{"formula": "O vacancy near the interface of SiO₂-on-Si(001) (structure model 3)", "case": "2.7 Å deep in the a-SiO₂ layer measured from interface 1, bonded to 2 Si", "xc": "HSE06", "remark": "one site in one model; one charge is only metastable; this method missed its lab check", "ε(+1/0) − E_VBM, Si [eV]": -3.21, "thermodynamic transition level (+1/0), energy below the conduction band minimum of Si [eV]": 4.34, "thermodynamic transition level ε(+1/0) relative to the valence band maximum of amorphous SiO₂ [eV]": 0.38, "(+1/0) charge transition level below the CBM of amorphous SiO₂ [eV]": 7.09}